Relaxed structures from a DFT study of interstitial H near the interface of amorphous SiO2 on β-Ga2O3(-201)

They can include metastable forms and reference structures, such as a clean host or a free molecule. Learned potentials proposed many of the starting structures, and made any amorphous part.

A periodic cell (Ga60HO156Si33, charge -1), relaxed in r2SCAN:
250
Lattice="10.5862 0 0 0.3246 10.5813 0 0 0 27.0751" pbc="T T T"
Ga 1.999 4.81 0.024
Ga 4.182 6.725 0.25
Ga 8.045 0.553 0.395
O 9.822 0.924 0.936
O 5.871 7.15 0.927
O 8.078 9.36 0.911
O 1.569 3.093 0.967
O 3.651 5.193 1.08
O 8.777 6.558 1.139
O 2.083 0.292 1.198
Ga 10.48 2.598 1.274
Ga 6.397 8.811 1.332
O 10.763 8.796 1.282
O 3.107 7.979 1.354
O 7.029 1.609 1.457
O 4.244 2.372 1.454
O 6.416 4.449 1.475
O 0.777 5.848 1.478
O 5.173 10.097 1.547
O 9.188 3.764 1.667
Ga 4.652 4.098 2.232
Ga 1.577 7.317 2.225
Ga 5.384 1.191 2.341
Ga 2.58 2.15 2.286
Ga 6.687 6.086 2.326
Ga 9.041 8.387 2.311
Ga 0.513 10.496 2.345
Ga 7.512 3.22 2.361
Ga 3.532 9.585 2.404
Ga 9.8 5.412 2.493
O 7.219 7.988 3.023
O 0.679 1.654 3.073
O 1.736 9.311 3.331
O 9.546 9.96 3.348
O 3.453 0.746 3.431
O 10.064 7.203 3.415
O 5.845 2.849 3.474
O 3.088 3.578 3.484
O 8.035 5.253 3.469
O 5.232 5.649 3.492
O 6.372 0.088 3.678
O 8.555 2.236 3.734
O 2.355 6.474 3.731
O 4.531 8.53 3.695
O 0.194 4.357 3.781
Ga 8.057 0.55 4.192
Ga 1.926 4.75 4.215
Ga 4.084 6.831 4.223
Ga 10.237 2.688 4.269
Ga 6.196 9.019 4.264
Ga 1.58 9.379 5.212
Ga 3.424 0.937 5.267
Ga 5.616 3.067 5.266
Ga 7.8 5.2 5.29
Ga 9.971 7.272 5.264
O 5.098 1.397 5.891
O 7.298 3.539 5.909
O 9.48 5.625 5.942
O 1.058 7.739 5.859
O 3.238 9.841 5.862
O 0.09 0.018 6.004
O 8.771 8.47 6.015
O 7.907 0.685 6.076
O 2.263 2.12 6.085
O 10.114 2.79 6.121
O 4.468 4.231 6.107
O 1.716 4.893 6.101
O 6.626 6.392 6.058
O 3.873 7.008 6.088
O 6.04 9.144 6.094
Ga 9.423 10.008 7.027
Ga 6.115 0.338 7.116
Ga 0.728 1.527 7.099
Ga 8.317 2.437 7.093
Ga 2.917 3.65 7.114
Ga 10.54 4.529 7.122
Ga 5.081 5.778 7.092
Ga 2.118 6.64 7.066
Ga 7.235 7.902 7.106
Ga 4.26 8.783 7.1
O 9.525 1.19 8.092
O 3.302 5.401 8.125
O 5.465 7.534 8.096
O 2.716 8.176 8.114
O 7.638 9.655 8.087
O 4.887 10.329 8.137
O 6.798 1.849 8.2
O 1.129 3.298 8.172
O 8.981 3.915 8.216
O 0.577 6.059 8.154
O 1.723 0.472 8.349
O 6.111 4.714 8.346
O 8.265 6.808 8.333
O 10.435 8.943 8.269
O 3.931 2.599 8.394
Ga 9.968 7.261 8.825
Ga 7.797 5.13 8.911
Ga 1.546 9.365 8.859
Ga 3.407 0.924 8.976
Ga 5.613 3.051 8.966
Ga 9.354 1.346 9.922
Ga 5.27 7.681 9.945
Ga 7.427 9.829 9.939
Ga 0.962 3.428 10.036
Ga 3.135 5.531 9.966
O 6.985 8.109 10.431
O 9.145 10.263 10.429
O 4.82 5.985 10.491
O 0.411 1.781 10.601
O 2.634 3.892 10.631
O 9.831 7.312 10.689
O 4.187 8.926 10.689
O 1.328 9.426 10.7
O 5.979 0.372 10.827
O 3.157 1.148 10.795
O 5.61 3.24 10.832
O 7.663 5.202 10.795
O 2.039 6.774 10.774
O 10.369 4.58 10.944
O 8.319 2.299 11.265
Ga 7.987 7.043 11.6
Ga 10.227 9.175 11.599
Ga 0.504 6.188 11.692
Ga 2.7 8.375 11.749
Ga 5.748 4.933 11.798
Ga 1.495 0.702 11.901
Ga 6.423 1.849 11.977
Ga 3.555 2.804 12.005
Ga 8.778 4.145 11.989
Ga 4.668 10.458 11.955
O 8.665 8.645 12.48
O 6.38 6.478 12.648
O 10.389 0.167 12.651
O 2.944 10.009 12.701
O 4.766 1.593 12.799
O 4.21 4.422 12.847
O 0.704 7.866 12.835
Ga 9.132 1.414 12.901
O 1.938 2.312 12.936
O 1.421 5.172 13.033
O 8.974 5.955 12.954
O 3.654 7.296 13.02
O 6.975 3.7 13.167
O 5.7 9.387 13.19
O 7.489 0.758 13.349
O 9.688 3.106 13.357
Ga 7.482 9.525 13.528
Ga 3.105 5.686 13.582
Ga 0.848 3.544 13.738
Ga 5.391 7.647 13.722
Si 8.399 6.59 14.417
Si 0.544 7.901 14.464
O 7.376 7.87 14.539
Si 6.967 3.889 14.818
O 0.838 9.407 14.939
O 9.764 7.238 15.048
O 1.65 6.895 15.086
O 7.774 5.273 15.166
O 4.831 7.265 15.413
O 7.636 2.578 15.518
O 5.473 3.983 15.485
O 0.733 4.204 15.453
O 9.22 0.406 15.647
O 3.128 5.18 15.655
Si 1.485 5.52 15.954
Si 0.459 10.462 16.092
O 1.107 1.177 16.284
Si 8.064 1.298 16.393
O 3.204 2.817 16.442
Si 4.162 4.114 16.401
Si 4.839 8.065 16.769
O 3.891 9.408 16.844
O 6.802 0.399 16.885
O 6.358 8.52 17.181
Si 2.068 2.038 17.296
O 0.906 5.95 17.379
O 0.508 9.571 17.429
O 8.836 1.771 17.723
O 4.494 4.598 17.916
O 4.219 7.166 17.989
Si 6.715 9.852 18.013
O 2.954 1.079 18.222
O 7.997 4.192 18.245
O 1.231 2.976 18.326
Si 3.778 10.145 18.297
O 9.103 6.449 18.743
Si 4.834 5.932 18.813
Si 10.726 6.295 18.767
O 5.329 10.195 18.839
Si 8.367 2.764 18.887
O 6.43 6.186 18.887
Si 0.98 9.232 18.938
O 7.971 9.627 19.022
O 2.571 9.448 19.15
Si 7.852 5.512 19.18
O 0.717 7.687 19.297
O 7.009 2.223 19.6
Si 0.559 3.469 19.732
O 0.51 5.084 19.753
O 10.549 10.153 19.816
O 9.643 2.878 19.863
O 4.214 5.881 20.3
Si 9 9.873 20.261
O 7.87 5.046 20.735
O 8.148 0.536 21.128
Si 6.937 1.59 21.104
O 1.316 3.051 21.067
O 9.081 8.611 21.268
O 5.528 0.847 21.367
O 3.341 10.286 21.702
Si 4.296 5.616 21.916
O 3.533 2.337 22.011
O 7.279 2.787 22.127
Si 7.233 4.409 22.1
Si 4.116 0.857 22.16
O 5.656 4.769 22.179
Si 2.304 3.329 22.313
O 2.95 4.803 22.31
O 0.891 8.805 22.443
Si 9.842 8.673 22.71
O 4.331 6.94 22.844
Si 2.144 9.812 22.761
O 1.122 0.62 23.158
O 8.17 4.928 23.32
O 9.406 7.301 23.449
O 9.273 9.972 23.508
O 6.707 6.948 23.635
O 4.391 0.67 23.742
O 1.506 3.058 23.714
Si 8.158 6.412 24.009
O 2.983 9.266 24.022
Si 5.221 7.292 24.198
Si 0.904 1.686 24.345
O 5.481 8.877 24.475
O 9.898 1.63 24.648
Si 4.336 9.964 24.63
Si 8.999 0.267 24.878
O 4.583 6.664 25.517
O 8.188 6.372 25.616
O 7.688 0.728 25.672
O 1.634 1.251 25.727
H 9.312 4.179 25.873
O 9.994 9.797 25.918
O 4.071 10.398 26.157
O 10.534 7.264 26.271
O 9.925 4.697 26.407
O 1.805 9.223 26.363
Si 2.224 0.053 26.659
Si 9.371 6.215 26.713
Si 0.319 8.753 26.703

A periodic cell (Ga60HO156Si33, charge +1), relaxed in r2SCAN:
250
Lattice="10.5862 0 0 0.3246 10.5813 0 0 0 27.0751" pbc="T T T"
Ga 4.06 6.835 0.313
Ga 7.985 0.581 0.354
Ga 1.794 4.7 0.493
O 3.49 5.165 0.879
O 5.784 7.177 0.893
O 8.021 9.381 0.874
O 9.753 0.934 0.975
O 8.949 6.565 1.036
O 1.482 3.035 1.111
O 2.117 0.371 1.221
Ga 6.344 8.84 1.294
O 10.757 8.874 1.264
O 6.965 1.65 1.41
Ga 10.353 2.589 1.363
O 6.292 4.496 1.447
O 0.719 6.053 1.377
O 2.991 8.015 1.366
O 4.163 2.385 1.463
O 9.104 3.862 1.52
O 5.123 10.125 1.514
Ga 4.555 4.094 2.23
Ga 8.983 8.406 2.243
Ga 5.352 1.213 2.325
Ga 7.428 3.263 2.295
Ga 6.54 6.12 2.334
Ga 2.54 2.079 2.378
Ga 1.423 7.532 2.363
Ga 3.503 9.625 2.394
Ga 0.42 10.524 2.391
Ga 9.622 5.458 2.552
O 7.17 7.972 2.963
O 0.619 1.646 3.12
O 1.675 9.323 3.342
O 9.468 9.951 3.339
O 3.002 3.629 3.433
O 7.919 5.279 3.447
O 5.041 5.678 3.381
O 10.056 7.235 3.379
O 3.424 0.74 3.474
O 5.793 2.878 3.454
O 6.343 0.085 3.625
O 8.537 2.256 3.622
O 0.149 4.354 3.642
O 4.501 8.53 3.645
O 2.27 6.468 3.659
Ga 8.008 0.586 4.182
Ga 1.853 4.768 4.243
Ga 3.975 6.871 4.231
Ga 10.177 2.716 4.294
Ga 6.159 9.028 4.252
Ga 3.4 0.936 5.324
Ga 5.585 3.072 5.268
Ga 7.756 5.214 5.312
Ga 9.932 7.308 5.272
Ga 1.538 9.411 5.264
O 9.472 5.618 5.844
O 1.038 7.738 5.81
O 3.22 9.826 5.842
O 5.091 1.393 5.863
O 7.286 3.529 5.853
O 0.045 0.058 5.987
O 7.883 0.715 6.049
O 6.565 6.413 6.004
O 8.723 8.496 5.977
O 2.223 2.141 6.066
O 10.08 2.821 6.11
O 4.423 4.244 6.072
O 1.663 4.901 6.087
O 3.816 7.01 6.071
O 6.005 9.152 6.071
Ga 9.378 10.035 7.033
Ga 6.085 0.354 7.13
Ga 0.692 1.556 7.123
Ga 8.274 2.457 7.112
Ga 2.883 3.66 7.126
Ga 10.491 4.552 7.137
Ga 5.036 5.782 7.09
Ga 2.075 6.655 7.084
Ga 7.191 7.916 7.095
Ga 4.228 8.791 7.12
O 9.493 1.217 8.092
O 3.263 5.406 8.112
O 0.523 6.089 8.112
O 5.43 7.534 8.077
O 2.671 8.193 8.091
O 7.611 9.669 8.068
O 4.85 10.345 8.11
O 6.758 1.87 8.175
O 1.096 3.313 8.165
O 8.934 3.955 8.173
O 10.419 8.944 8.216
O 1.709 0.471 8.316
O 6.092 4.71 8.3
O 8.248 6.803 8.266
O 3.914 2.596 8.364
Ga 9.927 7.285 8.832
Ga 7.757 5.153 8.923
Ga 1.511 9.38 8.867
Ga 3.381 0.931 8.988
Ga 5.582 3.066 8.978
Ga 9.347 1.335 9.949
Ga 3.123 5.524 9.979
Ga 5.261 7.667 9.954
Ga 7.426 9.814 9.95
Ga 0.956 3.422 10.055
O 6.992 8.079 10.379
O 9.157 10.231 10.382
O 4.824 5.959 10.457
O 0.424 1.759 10.573
O 2.642 3.871 10.608
O 2.016 6.771 10.747
O 9.816 7.308 10.679
O 4.175 8.921 10.664
O 1.313 9.42 10.692
O 5.975 0.368 10.809
O 3.151 1.142 10.793
O 5.614 3.239 10.829
O 7.656 5.2 10.789
O 10.352 4.574 10.927
O 8.318 2.284 11.274
Ga 7.97 7.043 11.611
Ga 10.218 9.171 11.609
Ga 0.489 6.18 11.695
Ga 2.691 8.365 11.741
Ga 5.735 4.925 11.812
Ga 1.489 0.699 11.913
Ga 6.428 1.837 11.978
Ga 3.55 2.802 12.024
Ga 8.768 4.136 11.999
Ga 4.665 10.451 11.955
O 8.636 8.658 12.45
O 10.378 0.165 12.642
O 6.366 6.482 12.623
O 2.94 9.998 12.688
O 4.767 1.586 12.789
O 4.2 4.422 12.846
O 0.702 7.866 12.825
O 1.93 2.307 12.929
O 8.98 5.958 12.943
Ga 9.129 1.407 12.963
O 1.427 5.153 13.005
O 3.657 7.28 12.987
O 6.99 3.697 13.171
O 5.702 9.374 13.171
O 7.479 0.747 13.354
O 9.695 3.105 13.358
Ga 7.478 9.515 13.548
Ga 3.095 5.691 13.604
Ga 0.853 3.542 13.748
Ga 5.383 7.641 13.717
Si 8.427 6.584 14.425
Si 0.573 7.894 14.462
O 7.388 7.852 14.527
Si 7.004 3.877 14.832
O 1.677 6.858 15.045
O 9.789 7.243 15.044
O 0.893 9.388 14.95
O 7.817 5.261 15.166
O 4.824 7.258 15.402
O 7.675 2.561 15.525
O 5.517 3.992 15.502
O 0.759 4.197 15.458
O 9.282 0.41 15.611
O 3.161 5.168 15.659
Si 1.522 5.505 15.959
Si 0.511 10.454 16.099
O 1.171 1.157 16.293
Si 8.13 1.282 16.397
O 3.26 2.8 16.417
Si 4.2 4.107 16.412
Si 4.864 8.052 16.764
O 6.886 0.368 16.904
O 3.916 9.393 16.85
O 6.394 8.499 17.14
Si 2.142 2.022 17.292
O 0.97 5.964 17.379
O 0.53 9.576 17.447
O 8.943 1.737 17.711
O 4.502 4.587 17.939
O 4.272 7.158 18.002
Si 6.77 9.805 18.005
O 3.043 1.081 18.223
O 8.176 4.175 18.193
O 1.322 2.983 18.317
Si 3.83 10.136 18.302
O 9.171 6.477 18.717
Si 4.899 5.922 18.813
O 6.504 6.128 18.806
Si 0.205 6.3 18.767
O 5.386 10.149 18.836
Si 8.504 2.749 18.869
Si 1.02 9.231 18.951
O 8.012 9.526 19.022
Si 7.942 5.495 19.103
O 2.607 9.473 19.163
O 0.791 7.681 19.315
O 7.118 2.25 19.558
Si 0.667 3.468 19.728
O 0.558 5.08 19.751
O 9.765 2.835 19.876
O 10.566 10.108 19.854
O 4.355 5.925 20.343
Si 9.014 9.809 20.271
O 7.946 5.021 20.658
Si 6.968 1.598 21.042
O 1.494 3.086 21.044
O 8.101 0.466 21.107
O 5.489 0.98 21.249
O 9.106 8.585 21.343
O 3.306 10.37 21.74
Si 4.442 5.62 21.948
Si 7.338 4.377 22.014
O 7.391 2.762 22.088
Si 4.168 0.864 22.177
O 5.776 4.733 22.177
O 3.58 2.343 22.311
Si 2.372 3.393 22.362
O 3.071 4.853 22.36
O 0.88 8.863 22.587
Si 9.821 8.737 22.794
Si 2.171 9.851 22.844
O 4.628 6.892 22.952
O 8.273 4.979 23.199
O 1.204 0.646 23.36
O 9.262 10.085 23.513
O 9.29 7.44 23.648
O 4.673 0.455 23.658
O 1.457 3.184 23.712
O 3.095 9.222 24.013
Si 8.281 6.282 24.145
Si 0.914 1.822 24.409
O 6.771 6.642 24.479
Si 5.23 7.174 24.458
O 9.904 1.732 24.69
Si 4.433 9.913 24.651
O 5.518 8.746 24.779
Si 8.983 0.383 24.869
H 9.093 4.721 25.484
O 8.892 5.666 25.606
O 4.231 6.629 25.59
O 7.658 0.833 25.652
O 1.654 1.516 25.835
O 9.933 9.893 25.938
O 4.09 10.569 26.093
O 10.724 7.419 26.2
O 1.811 9.464 26.326
O 0.34 4.783 26.453
Si 2.276 0.258 26.657
Si 0.36 8.924 26.675
Si 10.118 6.126 26.968

A periodic cell (Ga60HO156Si33, charge +1), relaxed in r2SCAN:
250
Lattice="10.5862 0 0 0.3246 10.5813 0 0 0 27.0751" pbc="T T T"
Ga 4.075 6.842 0.318
Ga 7.978 0.6 0.368
Ga 1.817 4.691 0.622
Ga 10.254 2.889 0.652
O 9.765 1.118 0.858
O 3.516 5.165 0.881
O 5.813 7.174 0.885
O 8.03 9.399 0.882
O 8.952 6.581 1.088
O 2.067 0.358 1.219
O 1.396 3.039 1.189
O 10.764 8.901 1.235
O 2.991 8.015 1.341
Ga 6.356 8.846 1.314
O 6.918 1.652 1.394
O 0.73 6.065 1.357
O 4.1 2.385 1.478
O 9.037 3.91 1.509
O 6.293 4.501 1.454
O 5.109 10.114 1.491
Ga 4.559 4.076 2.248
Ga 0.14 0.084 2.294
Ga 5.302 1.206 2.334
Ga 7.425 3.236 2.297
Ga 9.01 8.456 2.258
Ga 2.475 2.079 2.44
Ga 6.535 6.123 2.363
Ga 1.417 7.57 2.373
Ga 3.505 9.612 2.402
Ga 9.593 5.454 2.604
O 7.186 7.985 2.967
O 0.788 1.511 3.337
O 1.695 9.315 3.31
O 9.512 10.035 3.253
O 2.989 3.648 3.436
O 5.035 5.674 3.388
O 10.072 7.259 3.377
O 3.495 0.732 3.461
O 5.781 2.877 3.451
O 7.905 5.299 3.475
O 6.363 0.079 3.604
O 8.543 2.268 3.608
O 0.148 4.371 3.638
O 2.275 6.471 3.636
O 4.523 8.517 3.631
Ga 8.023 0.601 4.164
Ga 10.225 2.682 4.202
Ga 1.843 4.786 4.25
Ga 3.972 6.873 4.235
Ga 6.17 9.036 4.257
Ga 1.538 9.429 5.221
Ga 3.412 0.934 5.314
Ga 5.587 3.076 5.27
Ga 7.761 5.218 5.336
Ga 9.944 7.319 5.279
O 7.286 3.53 5.849
O 9.48 5.63 5.84
O 1.052 7.75 5.797
O 3.221 9.826 5.822
O 5.104 1.394 5.856
O 0.046 0.041 5.993
O 7.89 0.713 6.034
O 6.565 6.42 6.01
O 8.722 8.505 5.959
O 2.252 2.143 6.07
O 10.095 2.819 6.057
O 4.429 4.251 6.071
O 1.671 4.912 6.087
O 3.817 7.015 6.071
O 6.005 9.158 6.071
Ga 9.386 10.036 7.025
Ga 6.091 0.359 7.128
Ga 0.697 1.559 7.084
Ga 8.296 2.453 7.08
Ga 2.893 3.662 7.126
Ga 10.503 4.543 7.111
Ga 5.038 5.788 7.095
Ga 2.077 6.666 7.084
Ga 7.193 7.922 7.096
Ga 4.225 8.8 7.115
O 9.5 1.221 8.075
O 8.943 3.955 8.148
O 3.269 5.412 8.11
O 0.527 6.087 8.102
O 5.431 7.541 8.076
O 2.674 8.2 8.091
O 7.616 9.671 8.063
O 4.85 10.352 8.103
O 6.774 1.872 8.164
O 1.102 3.314 8.15
O 10.417 8.942 8.214
O 1.708 0.481 8.304
O 6.1 4.713 8.299
O 8.253 6.806 8.259
O 3.926 2.603 8.366
Ga 9.934 7.281 8.827
Ga 7.77 5.15 8.912
Ga 1.509 9.391 8.855
Ga 3.379 0.939 8.977
Ga 5.598 3.064 8.972
Ga 9.353 1.338 9.93
Ga 7.435 9.814 9.946
Ga 0.96 3.421 10.039
Ga 3.13 5.523 9.976
Ga 5.269 7.667 9.951
O 7.001 8.078 10.374
O 9.165 10.236 10.377
O 4.83 5.959 10.455
O 0.425 1.761 10.567
O 2.645 3.869 10.602
O 2.026 6.77 10.748
O 9.824 7.307 10.675
O 4.184 8.918 10.666
O 1.32 9.421 10.685
O 5.984 0.365 10.807
O 3.155 1.141 10.786
O 5.624 3.238 10.825
O 7.666 5.198 10.779
O 10.36 4.573 10.918
O 8.325 2.283 11.263
Ga 7.978 7.04 11.605
Ga 10.226 9.171 11.602
Ga 0.496 6.178 11.69
Ga 2.699 8.364 11.738
Ga 5.742 4.923 11.806
Ga 1.496 0.695 11.903
Ga 6.434 1.836 11.974
Ga 3.554 2.798 12.015
Ga 8.777 4.134 11.989
Ga 4.672 10.447 11.951
O 8.645 8.655 12.443
O 10.387 0.161 12.64
O 6.375 6.478 12.62
O 2.946 9.997 12.684
O 4.771 1.583 12.782
O 4.205 4.418 12.84
O 0.71 7.863 12.823
Ga 9.136 1.406 12.942
O 1.937 2.302 12.922
O 8.988 5.955 12.937
O 1.432 5.15 13.002
O 3.665 7.28 12.992
O 7 3.688 13.168
O 5.709 9.371 13.172
O 7.489 0.746 13.348
O 9.701 3.102 13.35
Ga 7.486 9.513 13.54
Ga 3.101 5.687 13.596
Ga 0.86 3.537 13.741
Ga 5.393 7.636 13.718
Si 8.434 6.579 14.419
O 7.397 7.848 14.522
Si 0.582 7.885 14.461
Si 7.016 3.869 14.828
O 1.684 6.849 15.046
O 9.796 7.235 15.04
O 0.902 9.377 14.956
O 7.828 5.254 15.162
O 4.841 7.248 15.407
O 7.685 2.555 15.53
O 5.529 3.986 15.496
O 0.772 4.185 15.454
O 9.291 0.4 15.622
O 3.172 5.163 15.666
Si 1.532 5.494 15.958
Si 0.521 10.444 16.103
O 1.186 1.146 16.293
Si 8.143 1.277 16.403
O 3.277 2.79 16.413
Si 4.214 4.099 16.41
Si 4.882 8.037 16.772
O 6.9 0.363 16.919
O 3.93 9.374 16.861
O 6.411 8.489 17.148
Si 2.16 2.01 17.286
O 0.974 5.949 17.379
O 0.544 9.572 17.456
O 8.959 1.735 17.715
O 4.529 4.572 17.939
O 4.299 7.141 18.015
Si 6.784 9.795 18.013
O 3.061 1.071 18.219
O 8.201 4.171 18.226
O 1.342 2.972 18.314
Si 3.845 10.125 18.308
Si 4.921 5.9 18.822
O 6.525 6.111 18.843
Si 0.226 6.287 18.776
O 9.192 6.47 18.751
O 5.4 10.138 18.845
Si 8.53 2.738 18.884
Si 1.035 9.221 18.958
O 8.024 9.51 19.033
Si 7.966 5.486 19.141
O 2.62 9.471 19.174
O 0.82 7.667 19.318
O 7.146 2.238 19.578
Si 0.695 3.453 19.728
O 0.586 5.065 19.758
O 9.795 2.816 19.887
O 10.576 10.086 19.869
Si 9.024 9.787 20.283
O 4.366 5.886 20.351
O 7.98 5.015 20.7
O 1.535 3.062 21.035
O 8.107 0.439 21.125
Si 6.988 1.586 21.059
O 5.5 0.985 21.258
O 9.12 8.553 21.348
O 3.322 10.353 21.749
Si 4.458 5.596 21.957
O 7.413 2.747 22.11
Si 7.368 4.364 22.052
Si 4.188 0.841 22.193
O 5.805 4.731 22.207
O 3.584 2.312 22.366
Si 2.383 3.368 22.372
O 3.092 4.822 22.38
O 0.902 8.833 22.588
Si 9.845 8.701 22.794
Si 2.194 9.819 22.85
O 4.617 6.883 22.949
O 8.306 4.95 23.251
O 1.227 0.607 23.39
O 9.276 10.05 23.504
O 4.709 0.408 23.66
O 1.434 3.16 23.703
O 9.334 7.395 23.659
O 3.121 9.183 24.011
Si 8.292 6.272 24.163
Si 0.915 1.795 24.411
O 6.758 6.606 24.444
Si 5.218 7.154 24.455
O 9.915 1.668 24.735
Si 4.443 9.89 24.665
O 5.519 8.716 24.821
Si 8.982 0.313 24.882
O 4.243 6.588 25.596
O 7.661 0.788 25.652
O 8.738 5.863 25.769
O 1.641 1.547 25.862
O 9.898 9.772 25.917
O 3.743 -0.001 26.083
O 0.234 7.312 26.221
H 7.924 5.69 26.274
O 1.793 9.475 26.279
O 0.186 4.599 26.614
Si 2.255 0.258 26.658
Si 0.376 8.858 26.654
Si 10.1 6.096 27.034
